Simulation summary

Task: estimate the DFT-HSE06 result for TaNb2Mo5 in I4/mmm, tetragonal.
Answer: E_form -0.14 eV per atom

Task: estimate the r2SCAN+rVV10 result for SrMgPd2Ga in I-4m2, tetragonal.
Answer: E_form -0.64 eV per atom